crystal	space group	method	density of states within about 0.2 eV of the Fermi level [states/eV per atom]
Rh2Zr	Fd-3m	TM	1.044